Relaxed structures from a DFT study of Ge on Al's site next to Si on Al's site in AlN (P63mc)

They can include metastable forms, forms that only their symmetry keeps from distorting, and reference structures, such as a clean host or a free molecule. Many lattices were held, and may come from another functional. Learned potentials proposed many of the starting structures, and made any amorphous part.

A supercell with the defect (78 Al, 1 Ge, 80 N and 1 Si atoms, charge +1, net moment 1 μB), relaxed in HSE06:
160
Lattice="-12.4285 0 0 6.2142 -5.3817 9.9579 -1.5536 13.4542 0" pbc="T T T"
Al -12.456 1.811 0.018
Al -9.317 1.789 0.016
Al -3.113 1.799 0.004
Al -10.877 4.482 0.005
Al -7.768 4.476 0
Al -9.312 7.155 0.005
Al -4.655 9.87 0.002
Al -1.542 9.863 0.011
Al -6.197 12.558 0.003
Al -3.125 12.574 0.017
Ge -12.397 12.546 0.087
N -7.793 -0.907 1.875
N -4.671 -0.897 1.902
N -1.571 -0.894 1.911
N -9.336 1.79 1.91
N -6.227 1.785 1.897
N -3.112 1.793 1.903
N -0.013 1.806 1.912
N -10.877 4.488 1.905
N -7.771 4.484 1.903
N -4.664 4.478 1.897
N -1.555 4.492 1.899
N -9.32 7.177 1.906
N -6.216 7.176 1.898
N -3.102 7.181 1.895
N 0.005 7.188 1.897
N -10.878 9.892 1.872
N -7.768 9.866 1.898
N -4.663 9.869 1.904
N -1.554 9.881 1.906
N -10.943 -0.858 2.047
Al -7.779 0.89 2.489
Al -4.667 0.897 2.488
Al -1.562 0.901 2.504
Al -9.324 3.592 2.493
Al -6.22 3.581 2.479
Al -3.106 3.588 2.48
Al -0.006 3.601 2.496
Al -10.873 6.283 2.491
Al -7.766 6.279 2.488
Al -4.659 6.278 2.457
Al -1.547 6.285 2.478
Al -9.324 8.976 2.482
Al -6.215 8.968 2.487
Al -3.109 8.973 2.483
Al 0.003 8.982 2.486
Al -10.89 11.668 2.512
Al -7.779 11.659 2.485
Al -4.677 11.662 2.497
Al -1.607 11.655 2.55
Al -10.897 0.946 2.551
N -9.327 -1.792 4.402
N -6.222 -1.796 4.387
N -3.115 -1.795 4.396
N -0.021 -1.801 4.432
N -7.772 0.893 4.391
N -4.664 0.896 4.389
N -1.556 0.898 4.403
N 1.549 0.917 4.433
N -9.318 3.59 4.394
N -6.215 3.585 4.385
N -3.104 3.588 4.385
N 0 3.593 4.395
N -7.755 6.283 4.4
N -4.653 6.275 4.357
N -1.547 6.282 4.384
N 1.56 6.282 4.393
N -9.325 8.974 4.384
N -6.213 8.96 4.4
N -3.108 8.969 4.387
N 0.002 8.976 4.386
Al -4.658 4.484 4.921
Al -6.19 7.163 4.949
Al -3.106 7.172 4.923
Al -7.77 -0.898 4.988
Al -4.669 -0.897 4.979
Al -1.569 -0.894 5
Al 1.543 -0.893 4.987
Al -9.317 1.8 4.996
Al -6.215 1.79 4.972
Al -3.112 1.794 4.977
Al -0.01 1.803 5.001
Al -7.766 4.483 4.973
Al -1.551 4.487 4.972
Al 1.556 4.487 4.981
Al -9.316 7.18 4.973
Al 0.006 7.18 4.972
Al -7.77 9.863 4.973
Al -4.661 9.868 4.975
Al -1.555 9.857 4.989
Al 1.554 9.868 4.986
N -4.653 4.559 6.844
N -3.167 7.13 6.846
N -6.198 -3.614 6.879
N -3.107 -3.595 6.88
N -0.008 -3.612 6.887
N 3.111 -3.593 6.885
N -7.762 -0.901 6.885
N -4.663 -0.9 6.88
N -1.563 -0.898 6.894
N 1.55 -0.903 6.888
N -6.203 1.808 6.876
N -3.115 1.806 6.877
N -0.004 1.796 6.895
N 3.115 1.796 6.893
N -7.759 4.489 6.879
N -1.549 4.485 6.874
N 1.561 4.488 6.882
N -6.086 7.103 6.906
N -9.289 7.176 6.879
N -0.002 7.175 6.874
Si -4.594 6.24 7.405
Al -6.21 -1.803 7.47
Al -3.113 -1.795 7.475
Al -0.006 -1.801 7.469
Al 3.108 -1.794 7.472
Al -7.759 0.899 7.471
Al -4.659 0.895 7.469
Al -1.558 0.899 7.476
Al 1.554 0.895 7.471
Al -6.216 3.595 7.46
Al -3.087 3.591 7.471
Al 0.009 3.589 7.472
Al 3.111 3.59 7.473
Al -7.747 6.268 7.461
Al -1.542 6.263 7.47
Al 1.565 6.281 7.465
Al -6.195 8.96 7.462
Al -3.119 8.966 7.465
Al 0.004 8.966 7.474
Al 3.111 8.969 7.474
N -4.425 6.14 9.113
N -4.685 -4.48 9.371
N -1.563 -4.501 9.359
N 1.555 -4.486 9.372
N 4.656 -4.48 9.375
N -6.216 -1.794 9.37
N -3.113 -1.808 9.375
N -0.003 -1.804 9.37
N 3.109 -1.792 9.371
N -4.657 0.892 9.369
N -1.549 0.885 9.373
N 1.558 0.897 9.373
N 4.669 0.904 9.369
N -6.201 3.599 9.355
N -3.081 3.553 9.364
N 0.012 3.587 9.37
N 3.121 3.6 9.373
N -7.772 6.3 9.372
N -1.514 6.276 9.361
N 1.567 6.282 9.366
Al -4.626 4.453 9.93
Al -3.067 7.161 9.932
Al -0.002 -3.596 9.955
Al 1.551 -0.901 9.952
Al 4.66 -0.891 9.956
Al -6.206 1.795 9.954
Al 0.001 1.792 9.953
Al 3.113 1.797 9.951
Al -1.54 4.478 9.955
